Simulation summary

compound; system; method; (+2/+1) charge transition level above the VBM [eV]; (+2/+1) charge transition level below the CBM [eV]; (+1/0) charge transition level above the VBM [eV]; (+1/0) charge transition level below the CBM [eV]; (0/-1) charge transition level above the VBM [eV]; (0/-1) charge transition level below the CBM [eV]
defect chalcopyrite ZnGa₂Te₄; Te(Zn); DD-RSH-CAM; 0.17; 1.80; 0.57; 1.40; 1.37; 0.60